nitrogen on oxygen's site with extra hydrogen near the interface of amorphous SiO₂ on amorphous InGaZnO₄, model 2, 1.5 Å into the a-InGaZnO₄ from interface 1 by HISS (remark: one site in one model; the defect moves or rebonds away from this site; an unsure charge correction; the passivant doesn't stay bonded at the defect; a nearby site is lower; a lower state of another sort isn't counted; includes a wider rearrangement of the stack; its depth differs with its charge; not checked against measurements) -> energy required to remove the H atom to a free neutral atom at fixed defect charge +4 3.08 eV, H binding energy with EF at midgap of a-InGaZnO₄ (free-atom reference, positive = bound) 3.83 eV
V_O with added H near the a-HfO₂/a-Al₂O₃ interface, 0.1 Å into the a-Al₂O₃ from interface 1 by HSE (remark: one site in one model; a lower structure may be missing; the passivant doesn't stay bonded at the defect; its depth differs with its charge; not checked against measurements) -> dissociation energy for release of a free H atom, EF = E_VBM of a-HfO₂ 5.60 eV, H binding energy with EF at midgap of a-HfO₂ (free-atom reference, positive = bound) 2.82 eV
C on O's site with added H near the interface of amorphous Al2O3 on amorphous InGaZnO4, 2.8 Å into the amorphous InGaZnO4 from interface 1 by HISS (remark: one site in one model; includes a wider rearrangement of the stack; an unsure charge correction; the passivant doesn't stay bonded at the defect; its depth differs with its charge; not checked against measurements) -> dissociation energy for release of a free H atom, EF = E_VBM of a-InGaZnO₄ 5.85 eV, H binding energy with EF at midgap of a-InGaZnO₄ (free-atom reference, positive = bound) 4.07 eV, binding energy with respect to atomic H (positive = exothermic binding) at EF = EC of amorphous InGaZnO₄ 2.29 eV
O vacancy with added H near the Al₂O₃/GaN(0001) interface, 1.1 Å deep in a-Al₂O₃ on N-face GaN (0001̄), interface 2 by HISS (remark: one site in one model; the defect moves or rebonds away from this site; includes a wider rearrangement of the stack; not checked against measurements) -> energy required to remove the H atom to a free neutral atom at fixed defect charge -1 2.12 eV, H binding energy relative to the gas-phase atom (positive when bound, electron chemical potential at the GaN CBM) 1.92 eV
C_O + H near the interface of amorphous HfO₂ on amorphous In₃GaZn₂O₈, 2.5 Å into the a-In₃GaZn₂O₈ from interface 1 by HISS (remark: one site in one model; includes a wider rearrangement of the stack; its depth differs with its charge; not checked against measurements) -> energy required to remove the H atom to a free neutral atom at fixed defect charge +2 2.01 eV
boron substituting for silicon with added hydrogen close to the interface between Si₃N₄ and Si(001), at a depth of 0.7 Å in the Si from interface 1 by r²SCAN (remark: one site in one model; includes a wider rearrangement of the stack; not checked against measurements) -> energy required to remove the H atom to a free neutral atom at fixed defect charge +1 2.10 eV, energy required to remove the H atom to a free neutral atom at fixed defect charge 0 2.88 eV, energy required to remove the H atom to a free neutral atom at fixed defect charge -1 1.93 eV, H detachment energy to a free atom (electron chemical potential at the Si valence band top, positive if bound) 2.74 eV, energy gained on binding a free hydrogen atom when the Fermi level lies at silicon mid-gap 2.81 eV, energy required to remove H as a free atom with EF at the bottom of the Si conduction band 2.43 eV
C on Ga's site with added H near the interface of SiO2 on the polar faces of GaN, 3.7 Å deep in GaN, interface 1, Ga-face (0001) GaN/SiO₂ by r²SCAN (remark: one site in one model; not checked against measurements) -> energy required to remove the H atom to a free neutral atom at fixed defect charge 0 3.72 eV, H binding energy relative to the gas-phase atom (positive when bound, electron chemical potential at the GaN CBM) 3.72 eV
N on Ge's site with added H near the interface of pseudomorphic Si0.5Ge0.5 on Si(001), 3.1 Å from interface 1 on the Si₀.₅Ge₀.₅ side by HISS (remark: one site in one model; the passivant doesn't stay bonded at the defect; not checked against measurements) -> energy required to remove the H atom to a free neutral atom at fixed defect charge 0 2.72 eV, binding energy (BE) relative to gas-phase atomic H (EF − E_VBM = 0 in Si₀.₅Ge₀.₅, positive means bound) 2.67 eV, H removal energy referenced to the free atom at EF = (Ec + Ev)/2 of Si₀.₅Ge₀.₅ (positive if bound) 2.72 eV